1. monoclinic HfO2(001) after amination to coverages of 3.8 nm⁻² bridging NH2 and 3.8 nm⁻² bridging OH, reaction N-H* + HfCl4 → N-HfCl3* + HCl at a full inhibitor layer of aniline (bound by aniline + NH2* → C6H6N* + NH3; 3.8 per nm²), less one molecule per cell,, 10 Pa gas pressure, 1.06 nm² cell: transition-state theory on optB88-vdW//r2SCAN+rVV10 (remark: not checked against measurements; the slab has a lower form; with estimated vibrations) log10(net TOF / s⁻¹) at 150 °C, without competing reactions -3.6, log10(net TOF / s⁻¹) at 250 °C, without competing reactions -0.4, log10(net TOF / s⁻¹) at 350 °C, without competing reactions 1.6